TiGe2O6 (C2/c, #15)
functional: DFT (r2SCAN)
total magnetic moment per atom: 0.0 Bohr magnetons per atom

Mo2Sc5 (C2/m, #12)
functional: DFT (r2SCAN)
total magnetic moment per atom: 0.0 Bohr magnetons per atom

CuSm2CsS4 (Cmcm, #63)
functional: r2SCAN+rVV10
remark: 4f moments left out
total magnetic moment per atom: 0.0 Bohr magnetons per atom

AlHf4P (P4/mcc, #124)
functional: DFT (r2SCAN)
total magnetic moment per atom: 0.0 Bohr magnetons per atom

kesterite-type ZnCu2GeSe4
functional: DFT (r2SCAN)
total magnetic moment per atom: 0.0 Bohr magnetons per atom

PbAl2O7B2 (R32, #155)
functional: DFT (r2SCAN)
total magnetic moment per atom: 0.0 Bohr magnetons per atom

Al5AgS8 (P-4, #81)
functional: DFT (r2SCAN)
total magnetic moment per atom: 0.0 Bohr magnetons per atom

SrMgVP2O8 (P-1, #2)
functional: r2SCAN+U
total magnetic moment per atom: 0.0 Bohr magnetons per atom

Ta3S2 (I4/mmm, #139)
functional: vdW-DF-cx
total magnetic moment per atom: 0.0 Bohr magnetons per atom

ScHf3Zr2 (P-62m)
functional: DFT (r2SCAN)
total magnetic moment per atom: 0.0 Bohr magnetons per atom

PtSeO4 (P4_2/m, #84)
functional: DFT (r2SCAN)
total magnetic moment per atom: 0.0 Bohr magnetons per atom

BaH2O (P4/nmm, #129)
functional: DFT (r2SCAN)
total magnetic moment per atom: 0.0 Bohr magnetons per atom

CuNi4La2B4 (C2/m, #12)
functional: DFT (r2SCAN)
total magnetic moment per atom: 0.0 Bohr magnetons per atom

Hg2MnTh6 (P-62m, #189)
functional: DFT (r2SCAN)
total magnetic moment per atom: 0.2 Bohr magnetons per atom

CuGd4LiO8 (Cmmm, #65)
functional: DFT (r2SCAN)
total magnetic moment per atom: 0.0 Bohr magnetons per atom

ZnSiAsP (I212121)
functional: hybrid DFT (HSE06)
total magnetic moment per atom: 0.0 Bohr magnetons per atom